r²SCAN predicts that an O atom (bonded to 2 In and 1 Ga; 2.90 Å from the defect) at interstitial H (charge +1; as a hydroxyl; nearest metals Ga at 2.3 Å, In at 2.6 Å, In at 2.7 Å, In at 2.9 Å and In at 2.9 Å) in amorphous In-Ga-Zn oxide (In:Ga:Zn = 2:3:1) (remark: such values missed their lab check; a learned potential made the glass) has a ¹⁷O QCC (C_Q) of 5.12 MHz and an EFG tensor asymmetry of 0.21.